A C atom (bonded to 2 H and 2 C) of intact adsorbed EtCOOH on bare RuAl(110) surface (surface coverage 1.00 nm⁻²) was studied in RPBE ΔSCF on r2SCAN+rVV10 geometries (remark: its lab check passed, but had no case like this), where its C 1s binding energy (referenced to the Fermi level, calibrated to one measured line) equals 285.11 eV. Within HSE06 on r2SCAN geometries, interstitial O at the 30° Shockley partial in Ge (Fd-3m) (Burgers vector 1/6⟨112⟩, line along ⟨110⟩, glide plane (111), core structure: glide set, with its core atoms paired along the line, one defect per 16.1 Å of line) (remark: the same calculation in r2SCAN missed its lab check in Si; an electronic state is unsure) is found to have a dislocation binding energy for a Fermi level 0.11 eV above the valence band maximum, positive if attractive of 0.83 eV and a dislocation binding energy for a Fermi level 0.61 eV above the valence band maximum, positive if attractive of 0.83 eV. A Zn atom (bonded to 3 O; to 4 O without the defect; 1.68 Å from the defect) at an O vacancy (charge 0; the missing O was bonded to 2 In and 1 Zn; nearest metals Zn at 1.7 Å, In at 1.9 Å, In at 2.1 Å, In at 3.3 Å and Zn at 3.5 Å) in amorphous indium gallium zinc oxide with an atomic ratio of In:Ga:Zn = 2:1:3 was studied in HSE06 on r2SCAN geometries (remark: such values missed their lab check; a learned potential made the glass; it may ionize in a larger cell), where its ⁶⁷Zn C_Q equals -21.3 MHz. Zinc at the copper position (ZnCu) in cuprite Cu₂O (charge +1, atom: Cu with 2 O at 1.83 Å, 2.9 Å from the defect) was studied in PBEsol ΔSCF on r2SCAN geometries (remark: such values missed their lab check, which had only other elements), where its Cu 2p XPS chemical shift relative to the defect-free host equals 0.71 eV.